{"compound": "Bi4STe5", "space_group": "Cm", "system": "strained +1.5% in shear between [010] and [001]", "method": "HSEsol", "calculated band gap [eV]": 0.81}
{"compound": "Al4SSe5", "space_group": "C2/m", "method": "hybrid DFT (HSE06)", "calculated band gap [eV]": 0.95}
{"compound": "CaZrN2", "space_group": "R-3m", "method": "hybrid DFT (HSE06)", "calculated band gap [eV]": 1.40}
{"compound": "TiPdGe", "space_group": "Pnma", "system": "biaxially strained by -0.5% in the (100) plane", "method": "DFT (LDA)", "calculated band gap [eV]": 0.00}